First-principles data

Q: What does r2SCAN+rVV10 give for SrAl2Se4 in Cccm?
A: The Sr rms displacement from equilibrium along a, ⟨u_a²⟩^(1/2), at 298 K is 0.135 Å, the rms vibrational amplitude of Sr in the b direction at 298 K is 0.110 Å, the 298 K rms displacement ⟨u_c²⟩^(1/2) of strontium atoms is 0.108 Å, the Al rms displacement from equilibrium along a, ⟨u_a²⟩^(1/2), at 298 K is 0.084 Å, the rms vibrational amplitude of Al in the b direction at 298 K is 0.109 Å and the 298 K rms displacement ⟨u_c²⟩^(1/2) of aluminum atoms is 0.110 Å.